monoclinic HfO2(001) film on an amorphous SiO2 substrate, Hf atom (bonded to 6 O at 2.00 to 2.25 Å; 2.3 Å from the defect's centre; 4.0 Å into the monoclinic HfO2 from the interface) at an O vacancy (charge +2; 5.9 Å into the monoclinic HfO2 from the interface) in a stack by PBEsol ΔSCF on HSE06 geometries (remark: atoms' shifts narrowly missed their lab check; one small model of the interface; the frozen core made Hf's shifts 21% too large in test molecules) → core-level Hf 4f binding-energy shift (relative to the mean line inside the monoclinic HfO2 without the defect) 0.52 eV, initial-state part of the Hf 4f shift (relative to the mean line inside the monoclinic HfO2 without the defect) 0.49 eV, final-state (screening) part of the Hf 4f shift (relative to the mean line inside the monoclinic HfO2 without the defect) 0.03 eV